First-principles data

* Si(100)-(2×1):H,OH with one of each on every dimer and all OH along the same edge of the row, O atom (in O2S; bonded to S, and to Si of the surface; one of 2 alike) of reacted SO2 (inserted into a surface Si-Si bond), coverage 0.85 × 10¹⁴ cm⁻²: r²SCAN+rVV10 (remark: the surface is metastable, as it has a lower form; other products may be lower) bond length O-S 1.62 Å, bond length O-Si (to the surface) 1.69 Å, height above the adsorbate-free surface's top heavy atom 0.0 Å